Simulation summary

With DFT-PBEsol, we obtain for stannite-type Cu$_2$CoGeSe$_4$ a ΔH$_f$ of -0.2 eV/atom.